{"formula": "In6AlAs6Sb", "sg": "Cm, no. 8", "case": "silicon-on-arsenic substitution (SiAs) (site 2 of 6), 1 of 18 replaced", "xc": "DFT (PBEsol)", "substitution energy E_sub [eV]": 1.32}
{"formula": "La2TiIr3Si4", "sg": "P-4m2", "case": "neutral Si vacancy (site 3 of 3), 30-atom cell", "xc": "r²SCAN+SOC", "density of states N(E) averaged over approximately E_F ± 0.4 eV [states/eV per atom]": 0.645}
{"formula": "Ac2S2Te (11-20) surface", "sg": "P-3m1, no. 164", "case": "9.7 Å thin film", "xc": "TASK", "valence band maximum below the vacuum level [eV]": 4.39}
{"formula": "ordered In0.25Ga0.75Te0.25Se0.5S0.25", "sg": "Pm, no. 6", "xc": "PET-MAD-S 1.6+D3(BJ) (machine-learned potential)", "cell volume per atom [Å³/atom]": 26.3}
{"formula": "Ge6SiC (11-20) surface", "sg": "R3m, no. 160", "case": "3.8 Å thin film", "xc": "HSE06 hybrid DFT", "calculated E_g [eV]": 1.01}
{"formula": "MnNi2 (001) surface", "sg": "I41/amd, no. 141", "case": "5.4 Å thin film", "xc": "DFT (PBEsol)", "density of states N(E) averaged over approximately E_F ± 0.2 eV [states/eV per atom]": 1.315, "maximum spin magnetic moment on a single atom [Bohr magnetons]": 3.576}
{"formula": "NbGa", "sg": "I41/amd, no. 141", "xc": "DFT-LDA", "remark": "doubtful: it includes the strain energy of another functional's geometry", "formation energy from the elements [eV per atom]": -0.35}
{"formula": "Nb6Mo5Al", "sg": "C2/m, no. 12", "case": "neutral molybdenum vacancy (VMo) (site 3 of 3), 24 atoms per supercell, pure elements as reference", "xc": "optB88-vdW", "remark": "doubtful: it includes the strain energy of another functional's geometry", "E_f [eV]": 2.43}